Simulation summary

We ran TASK on V_O with 2 added F near the m-HfO$_{2}$(001)/a-SiO$_{2}$ interface (d = 1.5 Å from interface 1 into m-HfO$_{2}$) (remark: one site in one model; the same calculation in HSE06 missed its lab check) and found that its trap level E$_{t}$(0/-1) above E$_{V}$ of monoclinic HfO$_{2}$ is 5.29 eV.